Y5Cu2Te (I4/mcm); r2SCAN; lightness (L*) 76; CIELAB a* (+ red, − green) -4; colour coordinate b* 9; chroma C* 10